YScO3 (space group Pmn2_1, #31) by GW (G₀W₀@r2SCAN) -> computed direct band gap 3.994 eV
CaCoNiGe2 (space group I-4m2) by PET-OMat-S (machine-learned potential) -> C44 54.24 GPa, ν_VRH 0.308, isotropic aggregate V_P 4.748 km s⁻¹, transverse wave speed c_T in a polycrystalline solid 2.502 km s⁻¹, elastic Debye temperature θ_D 326.9 K
NbCr8 (space group I4/mmm, #139) by DFT (PBEsol) -> formation energy per atom 0.1 eV atom⁻¹
Y2Au4In3 (space group P-3m1, #164), using the Y2Ni4In3 cell parameters by AM05 -> density of states within about 0.2 eV of the Fermi energy 0.306 states/eV per atom
Y3ScIn4 (space group Im-3m, #229) by HSE12s -> density of states within about 0.2 eV of the Fermi energy 0.432 states/eV per atom
LuOs2Ge2 (space group I4/mmm) by DFT-LDA -> computed bandgap energy 0.0 eV
CsIrF6 (space group R-3m, #166), -0.75% [0001] uniaxial strain by DFT (PBEsol) -> magnetic moment 0.2 Bohr magnetons per atom
GaAl3N2As2 (space group Cm, #8), under biaxial strain of -1.5% in the (010) plane, other dimensions fixed by r2SCAN meta-GGA -> mean nearest-neighbour distance 2.058 angstrom, minimum distance from N to its nearest neighbors 1.949 angstrom, largest N–ligand distance in the first coordination shell 2.024 angstrom
ordered Ba0.75Sr0.25Mg (space group P4/mmm, #123), -1.5% [001] uniaxial strain by r2SCAN meta-GGA (remark: doubtful) -> strain energy per atom 0.275 meV per atom
Ni5Mn3 (space group I4/mmm, #139) by DFT (PBEsol) -> formation energy per atom 0.0 eV atom⁻¹
Hg4SSe3 (space group Pmm2) by DFT (PBEsol) (remark: without LO-TO splitting) -> maximum zone-center phonon frequency (no LO-TO splitting) 243 1/cm
Na3VTe4 (space group P-43m) by HSE06 hybrid DFT -> conduction-band effective mass 2.80 m_e
Gd4SnPTe2 (space group Imma, #74), C2/m site ordering, fraction of unlike pairs = 46% by DFT (PBEsol) -> density of states within about 0.4 eV of the Fermi energy 1.866 states/eV per atom, spin polarization near E_F -82.26 %, largest local magnetic moment (spin contribution) 6.940 μ_B, energy difference ΔE with respect to the P2/m arrangement having 46% dissimilar-atom pairs -0.094 meV per atom
MnRhNiZn (space group Pmmm, #47) by DFT-LDA -> average volume per atom 12 Å³/atom
Sr2MgO2I2 (space group C2/m) by DFT-LDA -> computed direct band gap 3.304 eV
Hf3Ti3CoSeS (space group P-6), +1.6% biaxial strain in the (0001) plane by PET-OMAD-S (machine-learned potential) -> average volume per atom 16 Å³/atom
NaCuBi2O2S2 (space group P-4m2, #115) by N12-SX -> threshold energy for strong absorption (10 per micrometer) 3.104 eV, 589 nm reflectivity 26.68 %, refractive index at 589 nm 3.130, extinction coefficient at 589 nm 0.139, refractive index at 193 nm 2.249, extinction coefficient at 193 nm 2.165
Ge3P4 (space group P-43m, #215) by DFT-LDA -> bulk modulus 62 GPa
VS2H (space group R3m, #160), [1-100] axis strained by +3%, remaining dimensions unchanged by r2SCAN meta-GGA (remark: doubtful) -> conduction-band effective mass 1.57 m_e
AgBiOSe (space group P4/nmm) by r2SCAN+rVV10 (remark: doubtful: it includes the strain energy of another functional's geometry) -> formation energy per atom -0.8 eV atom⁻¹
C2H8N2 (space group P2_1/c, #14), at p = 3 GPa by r2SCAN+D3(BJ) (remark: doubtful) -> hole effective mass (harmonic mean over directions) 1.045 m_e
Zr6CO2 (space group P-31m, #162) by PET-MAD-S 1.6 (machine-learned potential) -> bulk modulus 140 GPa
Pb5Ge4Si7 (space group Pm, #6) by PET-MAD-S 1.6 (machine-learned potential) -> average volume per atom 26 Å³/atom
LaZn2GaAl (space group Imm2, #44), at p = 4 GPa by DFT (PBEsol) -> average volume per atom 18 Å³/atom